DFT results

Q: What does transition-state theory on r2SCAN+rVV10 give for the etch step H2O2(g) → H2O (near the surface, with no covalent bond to it) + O (on its neighbour Si and a further Si), with the surface's Si-Si parted (the first reaction of H2O2 near the Ge-Si back bond of (*Si)2(*SiH)GeH; Ge in place of the reacting Si atom) on H-terminated Si(100)-(2×1), one H per dimer atom (lateral cell area of 1.18 nm²) (remark: this method missed its lab check on barriers; another bond may react more easily)?
A: The log10 of the rate in s⁻¹ at which a free site reacts over the barrier with the gas at 1 Torr, 25 °C is -5.5, the log10 of the rate in s⁻¹ at which a free site reacts over the barrier with the gas at 1 Torr, 250 °C is -2.2, the log10 of the rate in s⁻¹ at which a free site reacts over the barrier with the gas at 1 Torr, 600 °C is -0.2, the log10 k (k in s⁻¹) at 25 °C, starting from the adsorbed state is 0.2, the log10 k (k in s⁻¹) at 250 °C, starting from the adsorbed state is 5.2 and the log10 k (k in s⁻¹) at 600 °C, starting from the adsorbed state is 7.9.